Calculated properties

## LaOsH6 [R-3m]
DFT (r2SCAN) results
magnetization M: 0.12 μ_B/atom